At the DFT-r2SCAN level, tetragonal H1 I1 S1 Tl2 in P4mm shows an electron effective mass m* of 0.37 m_e.